First-principles data

Formula  Case  Method  Remark  a_iso(¹⁷O) [MHz]  ¹⁷O dipolar hyperfine coupling T (A∥ = a_iso + 2T) [MHz]  ¹⁷O quadrupole coupling constant [MHz]  Voronoi spin population of the atom [electrons]
m-HfO₂  tin-silicon pair (Sn_Hf–Si_Hf), charge -1, spin 1/2, about C1 symmetry, nucleus: O with 2 Hf at 2.01 to 2.11 Å and 1 Sn at 2.07 Å, 2.07 Å from the atom with the most spin  PBEsol on HSE06 geometries  this charge is never the stable one  -48.8  -9.64  -2.05  0.064
corundum (Al₂O₃)  hydrogen-hafnium pair (Hᵢ–Hf_Al), charge -1, spin 1/2, about C1 symmetry, nucleus: O with 4 Al at 1.84 to 1.98 Å, 3.2 Å from the atom with the most spin  PBEsol on HSE06 geometries  -  -50.0  -1.71  2.26  0.037